Formula  Symmetry  System  Functional  Remark  Result
InGaZnO$_{4}$  P2/m  gallium–oxygen divacancy (VGa–VO), cation-ordered structure, O site coordinated by 2 Ga + 2 Zn, average distance 2.03 Å, total magnetic moment 1 μB for q = +2 and 2 μB for q = +1, metastable configuration for q = +1  HSE06  one charge is never the lowest (negative U); one charge would lose its carrier to a band; from an extrapolated curve; such values missed their lab check  reorganization energy in charge state +1, from the optimized geometry of charge state +2 1.13 eV; Huang–Rhys factor for lattice relaxation after the charge-state change +2 → +1, evaluated in charge state +1 49
interstitial H in amorphous In-Ga-Zn oxide (In:Ga:Zn = 1:3:6)  -  -  r²SCAN  a learned potential made the glass; not checked against measurements  standard deviation over sites of the lowest single-hop barrier for proton transfer to another O, charge +1 0.21 eV
Ta$_{2}$N  P$\bar{3}$1m  vacancy-mediated migration of Ag, Ta-site substitutional–vacancy pair, vacancy also on the Ta site  PBEsol on r2SCAN geometries  the same calculation in r2SCAN missed its lab check  Q at fixed vacancy concentration 3.67 eV
near-interface Si dangling bond with three N back-bonds at Si$_{3}$N$_{4}$ on both polar faces of GaN  -  1.0 Å into the amorphous Si3N4 from interface 2, the N face, (000-1), of GaN against Si3N4, total charge 0, reaction: Si-H → bare Si + H on a nearby anion  RPBE  one path at one site in one model; the bonds that change differ from those named; not checked against measurements  ΔE‡ (forward) 1.81 eV; E$_{a}$,rev 0.47 eV; energy change of the reaction (products minus reactants) 1.34 eV
NCCHO* dissociation to CHCN* + O* at the (111) surface of copper  -  -  rev-vdW-DF2  not checked against measurements  energy of reaction with all species adsorbed separately 0.03 eV
CaHg$_{2}$  P6/mmm  cell and coordinates from the r²SCAN meta-GGA  LAK  -  mean Fermi velocity v$_{F}$ 8.79 ×10⁵ m/s
a free-standing (101) film of 4 cation layers cut from rutile (P42/mnm) GeO2  -  bare  r2SCAN on r2SCAN+rVV10 geometries  not checked against measurements  E$_{surf}$ (mean of both faces) 1.79 J m⁻²; total energy minus that of the bulk rutile (P42/mnm) phase 645.8 meV per cation; size of the vacuum-level shift from one face to the other 0.00 eV
amorphous SiO2 with 4.1 OH per nm²  -  reaction O-H* + Hf(MeCp)2Me(OMe) → O-Hf(MeCp)2Me* + MeOH (Hf(MeCp)2Me(OMe) = methoxo(methyl)bis(methylcyclopentadienyl)hafnium) at a full inhibitor layer of butylphosphonic acid (bound by BuPO3H2 + OH* → PC4H10O3* + H2O; 3.4 per nm²), 1.45 nm² cell  optB88-vdW//r2SCAN+rVV10  not checked against measurements; a higher saddle may lie on the way; a spectator ligand has slipped on or left its metal; an unconfirmed saddle; one patch of a glass that a learned potential made; the slab has a lower form  energy of the transition state with respect to the separated reactants 2.00 eV; E$_{a}$ from the adsorbed state 3.35 eV; ΔE$_{TS}$ = E$_{TS}$(with inhibitor) − E$_{TS}$(without inhibitor), best site on each surface 3.16 eV